DFT results

Calculations on a boron–nitrogen divacancy in zinc-blende boron nitride (charge +2, spin 1, about C3v symmetry, nucleus: B with 4 N at 1.56 to 1.57 Å, 2.9 Å from the atom with the most spin, mean of 6 alike) with DD-PBE0 on HSE06 geometries yield an isotropic ¹¹B hyperfine coupling a of -0.95 MHz, an axial ¹¹B hyperfine coupling b (A∥ = a + 2b) of 0.36 MHz, a quadrupole coupling eQVzz/h of ¹¹B of -0.09 MHz and a net spin on the atom (in its Voronoi cell) of -0.002 electrons.